r²SCAN+rVV10 predicts that Bi3Ni in Pnma, orthorhombic has a DOS at the Fermi level (SOC included) of 0.46 per eV per atom.
DFT (r2SCAN) predicts that Fe2Pt in Immm, orthorhombic has a DOS at the Fermi level (SOC included) of 0.57 per eV per atom and an E_coh with spin-orbit coupling of 5.00 eV atom⁻¹.
r²SCAN+rVV10 gives Ge2InTe3 in Immm, orthorhombic a DOS at the Fermi level (SOC included) of 0.35 per eV per atom.
DFT (r2SCAN) predicts that Nb5Si2Sb in I4/mcm has a DOS at the Fermi level (SOC included) of 0.50 per eV per atom.